DFT results

| crystal | theory | result |
|---|---|---|
| Si0.3125Ge0.65625Sn0.03125/Ge on Ge(001) | HSE06 with spin–orbit coupling | CBO (Ge − Si₀.₃₁₂₅Ge₀.₆₅₆₂₅Sn₀.₀₃₁₂₅) 0.101 eV; VBO (Si₀.₃₁₂₅Ge₀.₆₅₆₂₅Sn₀.₀₃₁₂₅ − Ge) -0.172 eV; calculated band gap Eg of Si₀.₃₁₂₅Ge₀.₆₅₆₂₅Sn₀.₀₃₁₂₅ 0.786 eV; calculated band gap Eg of Ge 0.716 eV |
| CdSTe (6.25% Te)/HgZnSe (31.25% Hg) heterojunction, strained to InP (001) | HSE06 with spin–orbit coupling | CBO (Hg₀.₃₁₂₅Zn₀.₆₈₇₅Se − CdS₀.₉₃₇₅Te₀.₀₆₂₅) -0.100 eV; VBO (CdS₀.₉₃₇₅Te₀.₀₆₂₅ − Hg₀.₃₁₂₅Zn₀.₆₈₇₅Se) -0.478 eV; calculated band gap Eg of CdS₀.₉₃₇₅Te₀.₀₆₂₅ 1.790 eV; calculated band gap Eg of Hg₀.₃₁₂₅Zn₀.₆₈₇₅Se 1.212 eV |